Calculated properties

At the HSE06 on r²SCAN+rVV10 geometries level, a free-standing (010) film of 6 cation layers cut from polar orthorhombic (Pca21) Hf0.5Zr0.5O2 (polar axis c, Hf and Zr in alternate planes, with 1 × (O replaced by NH) on each face per 27 Å² cell) (remark: not checked against measurements; sensitive to the arrangement of H; the k-mesh can miss a band edge) shows an ionisation potential referenced to the higher of the two faces' vacuum levels of 6.29 eV, an ionization potential (IP) at the face with the lower vacuum level of 6.26 eV, an electron affinity of the surface with the higher vacuum level of 2.36 eV, an electron affinity (EA) on the lower-vacuum-level side of 2.32 eV and a calculated band gap Eg (counting any surface states) of 3.9 eV.
According to r²SCAN+rVV10, a vacuum-separated ZrO₂ (100) slab containing 6 cation planes and constructed from the antipolar orthorhombic structure (space group Pbca) (indexed on a 10.1 × 5.3 × 5.1 Å cell, with 1 HF taken up on each face per 27 Å² cell) (remark: not checked against measurements; sensitive to the arrangement of H; the k-mesh can miss a band edge) has an ionisation energy (mean of both faces) of 8.18 eV, a mean electron affinity of the two faces of 3.88 eV and a calculated band gap Eg (counting any surface states) of 4.3 eV.
At the one-shot HSE06 on r²SCAN+rVV10 orbitals and geometries level, an m-HfO₂ (001) slab in vacuum (P21/c, 6 cation layers) (2×1 cell, bare, doped with 1 Si for Hf per 53 Å² cell, dopants in the middle layers) (remark: not checked against measurements; the k-mesh can miss a band edge) shows an ionisation potential referenced to the higher of the two faces' vacuum levels of 8.19 eV, an ionization potential (IP) at the face with the lower vacuum level of 8.07 eV, an electron affinity of the surface with the higher vacuum level of 2.90 eV, an electron affinity (EA) on the lower-vacuum-level side of 2.77 eV and a calculated band gap Eg (counting any surface states) of 5.3 eV.
According to r²SCAN+rVV10, a free-standing (211) film of 5 cation layers cut from antipolar orthorhombic (Pbca) HfO2 (indexed on a 10.0 × 5.2 × 5.0 Å cell, bare) (remark: the same calculation in HSE06 missed its lab check; the k-mesh can miss a band edge) has an ionisation potential from the bulk valence band maximum averaged over the two faces of 7.60 eV.
According to one-shot HSE06 on r²SCAN+rVV10 orbitals and geometries, anatase TiO₂ (112) (bulk I41/amd, free-standing slab, 6 cation layers) (with 1 × (O replaced by NH) on each face per 29 Å² cell) (remark: not checked against measurements; sensitive to the arrangement of H; the k-mesh can miss a band edge) has an ionisation energy (mean of both faces) of 7.12 eV.
At the HSE06 on r²SCAN+rVV10 geometries level, a free-standing (112̄0)-cut membrane of corundum-structured Al₂O₃ (R3̄c) comprising 2 cationic layers (indexed on a 4.8 × 4.8 × 13.0 Å cell, bare) (remark: not checked against measurements; it may have no barrier to the lower form; only metastable; the k-mesh can miss a band edge) shows an ionisation energy (mean of both faces) of 7.75 eV, a mean electron affinity of the two faces of 3.09 eV and a calculated band gap Eg (counting any surface states) of 4.7 eV.
According to one-shot HSE06 on r²SCAN+rVV10 orbitals and geometries, a freestanding rutile-type SnO₂ (P42/mnm) nanosheet with (100) faces and a thickness of 6 cation layers (2×1 cell, with 2 HF taken up on each face per 30 Å² cell) (remark: not checked against measurements; sensitive to the arrangement of H; the k-mesh can miss a band edge) has an ionisation energy (mean of both faces) of 9.41 eV.